Computed values

the reaction CoH(PF3)4* → CoH(PF3)3* + PF3* on Co/Si-terminated CoSi(100); harmonic transition-state theory on rev-vdW-DF2 (remark: this method missed its lab check on barriers; only an estimate, as no saddle converged); log10 of the rate constant of the forward reaction in s⁻¹ at 200 °C 6.3; log10 of the rate constant of the forward reaction in s⁻¹ at 300 °C 7.2; log10 of the rate constant of the forward reaction in s⁻¹ at 400 °C 7.8; base-10 logarithm of the per-site reverse rate constant in s⁻¹ at 300 °C and unit coverages -14.6; log10 of the reaction probability per incident gas molecule at 300 °C -4.2
β-trisilicon tetranitride, Ti_i center, charge 0, spin 1, about Ci symmetry, nucleus: Si with 4 N at 1.72 to 1.76 Å, 2.8 Å from the atom with the most spin, mean of 2 alike; r2SCAN on HSE06 geometries (remark: this charge is never the stable one); integrated spin magnetization in the atom's Voronoi volume 0.030 electrons
rutile TiO2 with 2 Ti replaced by La and 1 oxygen vacancy in a supercell of 8 formula units, lowest-energy config. found, film: (001), biaxial strain: +2%, SG P1, axes: ideal rutile with a ≤ b; PBEsol on r2SCAN+rVV10 geometries (remark: not checked against measurements; the rutile cell is partly reconstructed); a-axis Born effective charge averaged over the O atoms -2.44 e; site-averaged b-axis Born effective charge of oxygen -2.52 e; average Born effective charge of O along the c axis -2.89 e
clean (-111) surface of HfO2 in the monoclinic phase, band of the C-H stretch of CH3 bonded to N (mixed with the symmetric C-H stretch of CH3 bonded to Si; the 2nd highest in wavenumber of 3 such; one mode per cell) at the reacting site after the step SiMe3(NMe2) → SiMe3* + NMe2*, simulation cell of 1.3 nm²; r2SCAN+rVV10 (remark: not checked against measurements; the product may have lower forms); IR band intensity per simulation cell (electric field along the surface normal) 19 km/mol
(111)-oriented TiN with O on every N site of the next growth layer and H attached to one of every three such O atoms, O atom (bonded to N, and to Ti of the surface) of intact adsorbed NO, adsorbate coverage of 1.08 per nm²; r2SCAN on r2SCAN+rVV10 geometries (remark: an idealized termination; a bond of the surface opens); Bader effective charge of oxygen in the ground state -0.66 e; net Bader charge of the core-ionized oxygen atom, core-hole charge included -0.46 e; Bader electron gain ΔN of the adsorbate in response to core ionization (overestimates the transferred charge) 0.74
the reaction Co(tmeda)* → Co(CH3N(CH3)CH2CHN(CH3)CH3)* + H* on Si-terminated CoSi2(111), tmeda: tetramethylethylenediamine; rev-vdW-DF2 (remark: this method missed its lab check; the barrier may be too low, as DFT didn't follow the whole path); forward activation barrier from the adsorbed reactant 0.88 eV
cleavage of adsorbed SiBr3 into adsorbed SiBr2 and one Br adatom on the Si-terminated (021) face of TiSi2 in the C49 structure (lattice constants ordered a < c < b); harmonic transition-state theory on RPBE//rev-vdW-DF2 (remark: the saddle is mainly another motion than the bond's breaking); log10 of the rate constant of the forward reaction in s⁻¹ at 200 °C 8.6; log10 of the rate constant of the forward reaction in s⁻¹ at 300 °C 9.2; log10 of the rate constant of the forward reaction in s⁻¹ at 400 °C 9.7; base-10 logarithm of the per-site reverse rate constant in s⁻¹ at 300 °C and unit coverages 3.6
Si44N62H26 model of a-SiN:H with 20% hydrogen content, one N2 molecule, at the minimum-energy site of one simulation cell, centre 2.9 Å from the closest atom of the guest-free glass, closest contact N···H = 2.42 Å; r2SCAN+rVV10 (remark: not checked against measurements; the glass is a bond-switching model; for the intact gas, which may also react with the glass); insertion energy (from the gas phase, negative when bound) -0.36 eV; zero-point energy correction to the solution energy 0.02 eV
hafnium zirconate (space group Pc), Mg_Hf center, polar orthorhombic phase, Hf and Zr in alternate (001) planes, charge -1, spin 1/2, about C1 symmetry, nucleus: O with 1 Hf at 2.06 Å and 2 Zr at 2.06 to 2.16 Å, 2.83 Å from the atom with the most spin; HSE06; atomic p spin population ρ_p (PAW sphere) 0.015 electrons
Ni(CO)4 adsorbate on the NiAl(110) slab with mixed Al–Ni termination and a pre-existing adlayer of 2.1 C2H5 units per nm², A = 0.94 nm²; rev-vdW-DF2 (remark: this method missed its lab check on clean surfaces; an adsorbed state may be short-lived; it binds differently on the clean surface); adsorption energy difference from the bare surface (positive if weaker) -1.14 eV
amorphous In-Ga-Zn oxide (In:Ga:Zn = 1:4:1), O atom (bonded to 1 In and 2 Ga; 3.69 Å from the defect) at interstitial H (charge -1; as a hydroxyl; nearest metals Ga at 2.4 Å, Ga at 2.5 Å, Ga at 2.9 Å, In at 3.1 Å and Ga at 3.3 Å); LAK on r2SCAN geometries (remark: such values missed their lab check; a learned potential made the glass; metals trap two of the electrons, and in HSE06 such forms are almost never as stable as charge +1); NQCC C_Q for ¹⁷O 5.03 MHz
gas-phase oxidative addition IrCp + Si2H6 → Ir(SiH3)2Cp; ωB97M-V//ωB97X-D3(BJ) (remark: this method missed its lab check on transition metals' reaction enthalpies; strong spin-orbit coupling is left out); ΔH_r(T = 298 K) -346.9 kJ mol⁻¹; reaction Gibbs free energy (T = 100 °C, p = 1 bar) -278.5 kJ mol⁻¹; reaction Gibbs free energy (T = 200 °C, p = 1 bar) -259.5 kJ mol⁻¹; reaction Gibbs free energy (T = 300 °C, p = 1 bar) -240.6 kJ mol⁻¹; reaction Gibbs free energy (T = 400 °C, p = 1 bar) -221.7 kJ mol⁻¹
hydroxylated (0001) surface of α-Al2O3 at a bridging OH coverage of 15.3 nm⁻², band of the rock of CH3 bonded to C (the lower in wavenumber of 2 such; 2 modes per cell) at the reacting site after the step O-H* + Hf(MeCp)2Me(OMe) → O-Hf(MeCp)2(OMe)* + CH4, simulation cell of 1.4 nm²; rev-vdW-DF2 (remark: such values missed their lab check in r2SCAN+rVV10; the product may have lower forms); intensity-weighted mean harmonic frequency 965 cm^-1
gas-phase dissociative electron attachment e⁻ + InBr3(PMe3) → InBr2(PMe3)⁻ + Br; PBE0-D3(BJ)//ωB97X-D3(BJ) (remark: not checked against measurements); thermodynamic threshold (T = 0 K) 0.98 eV
gas-phase dissociation AsH2(OtBu) → AsH2 + OtBu; r2SCAN-D4//ωB97X-D3(BJ) (remark: not checked against measurements); bond dissociation energy D_0 2.58 eV
a-MoO3 with 4.1 OH/nm² (Mo native oxide model), HfI4 adsorbed, supercell area of 1.46 nm²; HSE06-D3(BJ)//r2SCAN+rVV10 (remark: not checked against measurements; includes a rearrangement of the surface; one patch of a glass that a learned potential made); adsorption energy for molecular (undissociated) adsorption, negative if favourable -1.45 eV
zinc-blende gallium(III) phosphide, Vac_Ga–Vac_P, charge -1, spin 1/2, about Cs symmetry, nucleus: P with 4 Ga at 2.36 to 2.37 Å, 5.84 Å from the atom with the most spin, mean of 2 alike; HSE06 (remark: this charge is never the stable one; the isotropic part lacks core polarization); smallest-magnitude principal value of the ³¹P hyperfine tensor 20.7 MHz; ³¹P A-tensor principal component of second-largest magnitude 21.1 MHz; largest-magnitude principal value of the ³¹P hyperfine tensor 28.7 MHz
Si36O75H6 model of amorphous SiO2 with a 1:6 OH-to-Si ratio, one Kr atom, at the bottleneck of one simulation cell, centered 0.87 Å from the nearest atom of the unperturbed glass, shortest guest–host contact Kr···H 2.74 Å; PBE0-D3(BJ) on r2SCAN+rVV10 geometries (remark: not checked against measurements; the glass is a bond-switching model); activation energy of permeability (peak of the lowest-barrier path across the glass, gas-phase reference) 1.05 eV; energy barrier for diffusion along the easiest path through the glass (highest point minus lowest-energy site) 1.22 eV
o-ZrO2 (Pca2₁, polar) with 1.56% of O sites vacant and uncompensated, (001) epilayer, biaxial strain ε_∥ = 0%, cell contents Zr32O63; r2SCAN+rVV10 (remark: not checked against measurements); unit-cell edge length a 5.270 Å; unit-cell parameter b 5.061 Å; unit-cell dimension along the c axis 5.074 Å
bare Ru(0001), F atom (bonded to W, and to Ru of the surface; F-W 1.99 Å, F-surface Ru 2.25 Å; one of 3 alike) of intact adsorbed WF6, coverage 0.99 per nm²; r2SCAN ΔSCF on r2SCAN+rVV10 geometries (remark: its lab check passed, but had no case like this); E_B(F 1s) (E_F = 0, calibrated to one experimental line) 684.07 eV
C(CH3)CH2CH2CHCH ring adsorbed on the silicon-terminated (210) face of HfSi (axes ordered b < c < a); optB88-vdW//rev-vdW-DF2 (remark: the same calculation in rev-vdW-DF2 missed its lab check); reaction energy of formation from gaseous CH4 and gaseous H2 4.95 eV
wurtzite AlN with O replacing N at the 180° domain wall on (21-30), defect of charge +1, one per 81 Å² of domain wall, -2% biaxial strain at right angles to the polar axis, IDB* advancing by moving its pre-existing kinks (one every 2½ cells); HSE06 on r2SCAN+rVV10 geometries (remark: not checked against measurements); activation energy for motion of an equal area of pristine domain wall 1.235 eV
pair of neutral Mn and Zn atoms in vacuum, state: lowest found, ratio: interaction energy / unscreened nuclear repulsion energy; scalar-relativistic r2SCAN (remark: not checked against measurements); screening function at r = 1.2 Å 0.00411; screening function at r = 1.3 Å 0.00294; screening function at r = 1.4 Å 0.00209; screening function at r = 1.5 Å 0.00150; screening function at r = 1.6 Å 0.00107; screening function at r = 1.8 Å 0.000524
surface reaction CH3CH2CH2CH2_ads → CH3CH2CH2CH_ads + H_ads on single-crystal Rh(111); optB88-vdW//rev-vdW-DF2 (remark: not checked against measurements); reaction energy at infinite separation of the adsorbed species -0.14 eV
surface V_Ti on Ti5Si3(10-10) (Mn5Si3 prototype, Si/Ti termination), ideal bulk truncation, energetically most favorable termination; RPBE (remark: the same calculation in r2SCAN missed its lab check on pure metals' adatoms; a lower path may exist; uses lower magnetic states in which it wasn't relaxed); diffusion barrier E_m perpendicular to [001] 2.49 eV; activation energy for diffusion perpendicular to [001] (formation + migration), stoichiometric crystal at 300 °C 3.92 eV
bare Si(100) slab with p(2×2) dimer buckling, C atom (in CH3AlCl; bonded to 3 H and Al) of reacted AlMe2Cl (split into CH3AlCl (on Si) and CH3 (on Si)), adsorbate coverage of 0.85 per nm²; r2SCAN on r2SCAN+rVV10 geometries (remark: other products may be lower); Bader effective charge of carbon in the ground state -0.68 e; net Bader charge of the core-ionized carbon atom, core-hole charge included -1.38 e; Bader electron gain ΔN of the adsorbate in response to core ionization (overestimates the transferred charge) 0.23
α-cristobalite SiO2(101) with 4.9 Q³ silanols/nm², Hf atom (in Cl3H2HfO3Ti; bonded to 3 O, and to 2 O of the surface) of the adsorbed product of the step Hf-O-H* + TiCl4 → Hf-O-TiCl3* + HCl (earlier: HfCl4 binds at O-H and loses Cl as HCl, then H2O replaces the grafted group's Cl with OH, releasing HCl (three times)), adsorbate coverage of 0.61 per nm²; r2SCAN on r2SCAN+rVV10 geometries (remark: the product may have lower forms); Bader effective charge of hafnium in the ground state 2.62 e; net Bader charge of the core-ionized hafnium atom, core-hole charge included 2.79 e; Bader electron gain ΔN of the adsorbate in response to core ionization (overestimates the transferred charge) 0.32
tetragonal PbTiO3 (space group P4mm), Ta on Ti's site; HSE06 (remark: this method missed its lab check on levels); ZPL energy for hole capture by the 0 charge state 2.76 eV; d_FC (hole capture, initial charge state 0) 0.84 eV; mean energy of the phonons coupled to hole capture by a centre of charge 0 78 meV; HR factor S, lower limit (h⁺ capture, charge state 0) 10.8; classical barrier for nonradiative hole capture in charge state 0 1.10 eV; peak photon energy emitted if hole capture by the 0 charge state is radiative 1.92 eV
monoclinic zirconium oxide, Mo_Zr center, total magnetic moment 1 μB for q = +1 and 2 μB for q = 0; r²SCAN (remark: the host also self-traps holes; such values missed their lab check); emission FWHM at 0 K for hole capture in charge state 0 0.51 eV
unsupported (100) nanosheet of 12 cation layers taken from cubic rock-salt ZnO (Fm-3m), clean surface; one-shot HSE06 on r2SCAN+rVV10 orbitals and geometries (remark: this method missed its lab check; the k-mesh can miss a band edge); ionisation energy from the bulk band edge (mean of both faces) 6.32 eV
amorphous In-Ga-Zn oxide (In:Ga:Zn = 1:3:6), Zn atom (bonded to 3 O and 1 H; to 4 O without the defect; 1.84 Å from the defect) at an O vacancy holding two H (charge 0; as two H on metals; the missing O was bonded to 1 Ga and 3 Zn; nearest metals Ga at 1.9 Å, Zn at 2.0 Å, Zn at 2.0 Å, Zn at 2.3 Å and Ga at 3.4 Å); r²SCAN (remark: not checked against measurements; a learned potential made the glass; with the core hole its sign may differ); Zn 1s binding energy shift in the initial-state approximation, relative to the Zn mean in the pristine film 0.74 eV; ΔE_B(Zn 1s, initial state) with respect to the same site in the defect-free cell 0.73 eV
amorphous Ga2O3, O atom (neighbours Ga at 1.91 Å (which has 5 O), Ga at 2.02 Å (6 O), Ga at 2.33 Å (5 O); H at 0.996 Å; 1.0 Å from the defect) at interstitial H (charge 0; as a hydroxyl; nearest metals Ga at 2.1 Å, Ga at 2.5 Å, Ga at 2.6 Å, Ga at 3.0 Å and Ga at 3.0 Å); r²SCAN (remark: a learned potential made the glass; it may ionize in a larger cell; this form is never the stable one in HSE06); N_s↑ − N_s↓ in the atom's PAW sphere 0.013 electrons; p-electron spin moment of the atom within its PAW sphere 0.054 electrons